{"compound": "third transition state for Si–N bond breaking in silicon nitride wet etching by aqueous NH2O⁻ (cluster model Si(NHSiH3)2(OH)-NHSiH3)", "system": "3 further explicit waters, etchant at 1 mol/L, associative path; at this point: Si-N breaks", "method": "B3LYP-D4/C-PCM", "r(Si–N_leaving) [angstrom]": 2.297, "modulus of the imaginary frequency ωi [cm-1]": 78}
{"compound": "silicon", "system": "substitutional Rh, energetically preferred configuration in each charge state", "method": "DD-r²SCAN", "Ω_rel at q = 0 [Å^3]": -3.7, "minimum dE_f/dε over defect orientations for biaxial tensile strain in the (001) plane, charge state 0 [meV/%]": -13, "max. slope of formation energy vs. (001) biaxial tensile strain across orientational variants of the defect, charge 0 [meV/%]": 50, "strain derivative of the defect formation energy for uniaxial stress along [110] (tensile strain positive), charge state 0, minimum over defect orientations [meV/%]": -53, "dE_f/dε for uniaxial stress ∥ [110] (ε > 0 in tension, q = 0, max. over orientations) [meV/%]": 41}
{"compound": "N2H4(a) → 2 NH2(a) over Ru(10-11)", "method": "RPBE//rev-vdW-DF2", "reaction barrier measured from the adsorbed reactant [eV]": 0.43, "saddle-point energy with respect to the gaseous reactant [eV]": -0.54}
{"compound": "the gas-phase dissociative ionization e⁻ + SbHBr → SbBr⁺ + H + 2 e⁻", "method": "r²SCAN-D4//ωB97X-D3(BJ)", "remark": "not checked against measurements", "thermodynamic energy threshold E_thr at 0 K [eV]": 10.77}
{"compound": "amorphous InGaZnO4 (cooled at 3 K/ps)", "system": "O atom (bonded to 1 In, 1 Ga and 1 Zn at 1.88 to 2.12 Å), defect-free, quenched sample 5", "method": "HSE06 on r²SCAN geometries", "remark": "such values missed their lab check; a learned potential made the glass", "NQCC C_Q for ¹⁷O [MHz]": 4.31}
{"compound": "non-crystalline In–Ga–Zn oxide with [In]:[Ga]:[Zn] = 3:1:2", "system": "Ga atom (bonded to 4 O; 3.77 Å from the defect) at interstitial H (charge +1; as a hydroxyl; nearest metals Zn at 2.3 Å, Zn at 2.3 Å, In at 2.6 Å, In at 2.9 Å and In at 3.0 Å)", "method": "HSE06 on r²SCAN geometries", "remark": "such values missed their lab check; a learned potential made the glass; the sign means little, as η is near 1", "⁷¹Ga C_Q [MHz]": 14.6}
{"compound": "amorphous SiO2 with 4.1 OH per nm²", "system": "reaction C4H12NOSi* + H* → C4H13NOSi at a full inhibitor layer of bis(dimethylamino)dimethylsilane (bound by SiMe2(NMe2)2 + H* → SiC4H12N* + C2H7N; 2.1 per nm²), 1.45 nm² cell", "method": "HSE06-D3(BJ)//r²SCAN+rVV10", "remark": "r2SCAN+rVV10 missed its lab check on layers' densities and losses; a lower path may exist; one patch of a glass that a learned potential made; the products lie above the transition state; the slab has a lower form", "activation energy [eV]": 1.65}
{"compound": "gaseous CFCFO", "method": "ωB97M-V//ωB97X-D3(BJ)", "remark": "not checked against measurements; a ground state's spin is unsure", "adiabatic ionization energy [eV]": 10.38}
{"compound": "the gas-phase dissociation GaF2Cl → GaF2 + Cl", "method": "B2GP-PLYP-D3(BJ)//ωB97X-D3(BJ)", "remark": "not checked against measurements", "0 K bond dissociation energy [eV]": 4.09}
{"compound": "oxygen interstitial in the subsurface region of Cu(110)", "system": "1.8 O atoms/nm², lowest-energy site 2.15–4.3 Å below the surface", "method": "rev-vdW-DF2", "lowest of the three vibrational frequencies of O (host atoms fixed) [cm-1]": 376, "second lowest of the three O normal-mode frequencies in a rigid host [cm-1]": 382, "wavenumber ν̃ of the highest of three localised oxygen vibrations in a static lattice [cm-1]": 388}
{"compound": "the gas-phase dissociative ionization e⁻ + SiF2(NMe2) → SiF(NMe2) + F⁺ + 2 e⁻", "method": "r²SCAN-D4//ωB97X-D3(BJ)", "remark": "not checked against measurements", "thermodynamic energy threshold E_thr at 0 K [eV]": 22.24}
{"compound": "gas-phase dissociative ionization e⁻ + Cu(acac)(OH2) → Cu(acac) + H2O⁺ + 2 e⁻", "system": "acac: acetylacetonato", "method": "B2GP-PLYP-D3(BJ)//ωB97X-D3(BJ)", "remark": "not checked against measurements", "thermodynamic energy threshold E_thr at 0 K [eV]": 13.17}
{"compound": "the gas-phase dissociative electron attachment e⁻ + AlCl2(Me-amd) → AlCl2⁻ + Me-amd", "system": "Me-amd: N,N'-dimethylacetamidinato", "method": "ωB97M-V//ωB97X-D3(BJ)", "remark": "not checked against measurements", "thermodynamic energy threshold E_thr at 0 K [eV]": 2.95}
{"compound": "silicon carbide", "space_group": "P63mc", "system": "tellurium substituting for silicon at a (0001) quadruple Shockley-type stacking fault, (4,4) in Zhdanov notation,, 4H crystal, Zhdanov numbers ordered toward the Si face, Q = 0, vs. the same defect on a hexagonal bulk site", "method": "HSE06 on r²SCAN geometries (VASP)", "remark": "not checked against measurements", "E_site (hexagonal stacking, 0.9 Å from the fault midplane toward the anion face) [eV]": -0.133, "segregation energy in a cubic-stacked layer 1.6 Å from the fault centre towards the cation face [eV]": -0.131, "segregation energy in a cubic-stacked layer 4.1 Å from the fault centre towards the cation face [eV]": -0.294}
{"compound": "reaction Ta(cyclo[CCHCHCHCH])* → Ta* + cyclo[CCHCHCHCH]* on N-terminated ε-TaN(10-11)", "method": "rev-vdW-DF2", "remark": "this method puts whole depositions too far uphill", "reaction energy E_rxn, non-interacting separate adsorbates [eV]": 0.98}
{"compound": "H-terminated Ge(110) (one H per surface Ge atom)", "system": "band of the Ge-H stretch of GeH bonded to three Ge (12 modes per cell), A_cell = 1.4 nm²", "method": "r²SCAN+rVV10", "mean length of the bonds involved in the stretch [angstrom]": 1.543, "bond-projected interatomic force constant in Cartesian coordinates [eV/Å²]": 14.8}
{"compound": "aluminum nitride", "system": "Ge–O defect pair (Ge_Al–O_N), energetically preferred configuration in each charge state", "method": "HSE06 hybrid DFT", "remark": "not checked against measurements", "(2-/0) charge transition level above the VBM [eV]": 5.35, "pressure coefficient of the (0/-2) charge transition level with respect to the valence band edge [meV/GPa]": 24, "rate of change with pressure of EC − ET for the (0/-2) level [meV/GPa]": 19}
{"compound": "amorphous In-Ga-Zn oxide (In:Ga:Zn = 5:1:6)", "system": "hydroxyl's O at interstitial H (charge +1)", "method": "LAK on r²SCAN geometries", "remark": "such values missed their lab check; a learned potential made the glass; some sites include a lasting rearrangement of the glass", "mean magnitude of the ¹⁷O quadrupolar coupling constant C_Q over 16 sites [MHz]": 5.78, "unsigned ¹⁷O QCC (C_Q), min. over 16 sites [MHz]": 3.61, "largest absolute ¹⁷O NQCC (C_Q) of 16 oxygen sites [MHz]": 7.37, "1σ dispersion in the magnitude of C_Q (e²qQ/h) for ¹⁷O over 16 sites [MHz]": 1.24, "mean magnitude of the ¹⁷O quadrupolar coupling constant C_Q over the 8 sites coordinated by 2 In and 1 Zn [MHz]": 5.71, "mean magnitude of the ¹⁷O quadrupolar coupling constant C_Q over the 5 sites coordinated by 1 In and 2 Zn [MHz]": 5.43}
{"compound": "the transition state in the aqueous cleavage of the Sn-O bond of Sn(OH)3-OZn(OH)(H2O)2 (a cluster model of an oxide of In, Ga, Zn or Sn, such as IGZO or ITO) by water", "system": "3 further explicit waters, in pure water, hydrolysis; at this point: Sn-O breaks", "method": "B3LYP-D4/C-PCM", "r(Sn–O_leaving) [angstrom]": 3.256, "modulus of the imaginary frequency ωi [cm-1]": 72}
{"compound": "the aqueous cleavage of the Si-Ge bond of Si(OSiH3)2(GeH3)-GeH3 (a cluster model of SiGe under its native oxide) by water", "system": "3 further explicit waters, in pure water, direct path with no adduct", "method": "ωB97M-V/SMD//B3LYP-D4", "remark": "this method missed its lab check; in ωB97M-V/SMD it lies below a neighboring minimum, so is no barrier from that side", "ΔG of TS2 vs. separated reactants (H transfer, 25 °C) [kJ mol⁻¹]": 44.7}
{"compound": "(0001) face of beta-Si3N4 carrying 6.0 NH2 sites and 6.0 NH sites per nm²", "system": "band of the Si-N stretch of NH bonded to Hf and Si (mixed with the motion of the slab's own bonds; one mode per cell) at the reacting site after the step N-H* + Hf(NMe2)4 → N-Hf(NMe2)3* + HNMe2, A_cell = 1.5 nm²", "method": "DFT (PBEsol)", "remark": "not checked against measurements; the product may have lower forms", "IR intensity per cell from the dynamic dipole normal to the surface [km/mol]": 71}
{"compound": "Bi(OtBu)3 adsorbed on hydroxylated α-Al2O3(0001), with 15.3 bridging OH per nm²", "system": "molecular adsorption, coverage 0.73 nm⁻²", "method": "r²SCAN+rVV10", "remark": "not checked against measurements", "adsorption energy, negative when adsorption is favourable [eV]": -1.74}
{"compound": "gaseous [Ca(OiPr)2]2", "method": "PBE0-D3(BJ)", "d_min(Ca-O), central atom to ligand [angstrom]": 2.040, "maximum Ca-O distance between the central atom and its ligands [angstrom]": 2.347, "intrinsic atomic orbital (IAO) charge of the central Ca atom [e]": 1.80, "QTAIM charge on the central Ca [e]": 1.62, "distance between the two central atoms [angstrom]": 2.984}
{"compound": "gas-phase dissociative ionization e⁻ + CF3CH=CHF → CF3CHCF⁺ (rearranged) + H + 2 e⁻", "system": "parent molecule: (E)-1,3,3,3-tetrafluoropropene", "method": "ωB97M-V//ωB97X-D3(BJ)", "thermodynamic energy threshold E_thr at 0 K [eV]": 11.71}
{"compound": "gaseous PPhCl", "system": "name: chloro(phenyl)phosphorus", "method": "ωB97M-V//ωB97X-D3(BJ)", "remark": "not checked against measurements", "adiabatic ionization energy [eV]": 7.41}
{"compound": "monoclinic ZrO2", "space_group": "P21/c", "system": "N on O's site next to Si on Zr's site, charge +3, on the O site with 3 Zr at 2.05 to 2.16 Å", "method": "r2SCAN meta-GGA", "remark": "such values missed their lab check, which had only other elements", "initial-state chemical shift of the zirconium 3d binding energy for one atom 2.8 Å from the centre of the defect, referenced to the perfect lattice [eV]": 0.65, "initial-state chemical shift of the zirconium 3d binding energy for one atom 3.5 Å from the centre of the defect, referenced to the perfect lattice [eV]": 0.62}
{"compound": "Sb atom dissolved interstitially in amorphous Zr61Ni39", "system": "geometry-optimized from the largest cavities, site average", "method": "r2SCAN meta-GGA", "remark": "not checked against measurements; a learned potential made the glass", "solution energy referenced to bulk Sb [eV]": -1.20, "solution energy at the easiest hop's saddle against bulk Sb [eV]": 0.06}
{"compound": "interstitial H near the interface of amorphous Al2O3 on β-Ga2O3(-201)", "system": "0.0 Å into the β-Ga2O3 from interface 2, bonded to 1 O at charge +1, bonded to 1 Ga at charge -1, Fermi level at the VBM of β-Ga2O3, against H2 molecules", "method": "HISS", "remark": "one site in one model; its depth differs with its charge; not checked against measurements", "ΔEf, charge state -1 [eV]": 5.22}
{"compound": "the gas-phase dissociative ionization e⁻ + Co(CO)(NO)(OH2) → Co(CO)(OH2)⁺ + NO + 2 e⁻", "method": "ωB97M-V//ωB97X-D3(BJ)", "remark": "not checked against measurements; unsure, as CCSD(T) disagrees; spin-contaminated", "thermodynamic energy threshold E_thr at 0 K [eV]": 7.45}
{"compound": "(21-30) 180° domain wall in wurtzite Zn0.500Mg0.500O", "system": "IDB*-type boundary kinked every 2½ cells, advancing by displacement of its kinks, a single 216-site random arrangement", "method": "r²SCAN+rVV10", "remark": "not checked against measurements", "domain wall formation energy (DWE) [mJ/m²]": 182}
{"compound": "Ni grown pseudomorphically on Pt(111)", "method": "r²SCAN+rVV10", "equibiaxial mismatch strain εxx = εyy relative to the film's own fcc (111) (tensile > 0) [%]": 13.3}
{"compound": "Au at an Ta site in a-Ta4N5", "system": "site-averaged", "method": "r2SCAN meta-GGA", "remark": "not checked against measurements; a learned potential made the glass; some hops differ from the host atom's; only 1 site gave a value; sites were chosen for an easy hop of the host's atom", "activation energy of the vacancy hop relative to that of Ta itself (difference in barriers minus vacancy binding) [eV]": 0.89}